Computed values

GaAs [F-43m], lattice As atom given an initial recoil energy, struck atom bonded to 4 Ga, 17.2 eV transferred, single event, 144 atoms per cell, 0 K, initial momentum along [0.32 -0.48 1], 26° off the direction to a bonded atom, Ga lying 2.2 Å downrange at a lateral offset of 1.1 Å by r²SCAN molecular dynamics -> number of surviving As vacancies 0.00, number of surviving Ga vacancies 1, total number of atoms left in interstitial, off-lattice or antisite positions 1, number of atoms relocated to another lattice site of their own species 0.00, final distance of the primary recoil atom from its original lattice site 0.2 Å